[PET-OMat-S (machine-learned potential)] Sc2InN3 (Pmmm), neutral Sc vacancy (site 2 of 3), 48-atom cell, from the pure elements: ΔE_f = 8.33 eV
[PBEsol+DMFT] As2 Co2 Zr1 (100) (P4/nmm), 4.0 Å film: largest lasting magnetic moment of any d shell in the paramagnetic regime = 0.272 Bohr magnetons, highest instantaneous on-site magnetic moment of the d electrons = 1.451 Bohr magnetons, quasiparticle mass renormalization = 1.388